* chlorine transfer from adsorbed Ta(CH3)3Cl2 to the N-terminated ε-TaN(10-11) surface to form adsorbed Ta(CH3)3Cl: RPBE//rev-vdW-DF2 (remark: this method puts whole depositions too far uphill) ΔE_rxn (species adsorbed separately) -1.46 eV
* decomposition of chemisorbed or physisorbed CH3CH(CH3)NCHCHNC(CH2)CH3 to surface-bound CH3CH(CH3)NCHCHNC(CH)CH3 and H on Al/Co-terminated CoAl(110): RPBE//rev-vdW-DF2 (remark: not checked against measurements) ΔE_rxn (species adsorbed separately) -0.26 eV